At the r2SCAN meta-GGA level, monoclinic Hf-Ni-Al compound Hf4Ni2Al5 (No. 10) shows an optical dielectric constant (real part, 633 nm) of 1.5 and an imaginary relative permittivity (2nk) at 633 nm of 23.
At the r2SCAN meta-GGA level, Sr2Pt4InAl3 (P-4m2) shows an optical dielectric constant (real part, 633 nm) of -13 and an imaginary relative permittivity (2nk) at 633 nm of 14.
At the r2SCAN meta-GGA level, orthorhombic Er-Au compound ErAu (No. 63) shows an optical dielectric constant (real part, 633 nm) of -10 and an imaginary relative permittivity (2nk) at 633 nm of 16.
According to r2SCAN+rVV10, monoclinic Y5TeSe5 (No. 12) has an optical dielectric constant (real part, 633 nm) of 0.72 and an imaginary relative permittivity (2nk) at 633 nm of 1.6.
According to r2SCAN meta-GGA, Sc2Pd3Ag4 (C2/m) has an optical dielectric constant (real part, 633 nm) of 4.1 and an imaginary relative permittivity (2nk) at 633 nm of 15.
According to r2SCAN meta-GGA, LaPdSi3 (I4mm) has an optical dielectric constant (real part, 633 nm) of 3.4 and an imaginary relative permittivity (2nk) at 633 nm of 24.
According to r2SCAN meta-GGA, kotulskite (PdTe) has an optical dielectric constant (real part, 633 nm) of -16 and an imaginary relative permittivity (2nk) at 633 nm of 14.
According to r2SCAN meta-GGA, triclinic magnesium silicide (MgSi) (No. 2) has an optical dielectric constant (real part, 633 nm) of 14 and an imaginary relative permittivity (2nk) at 633 nm of 18.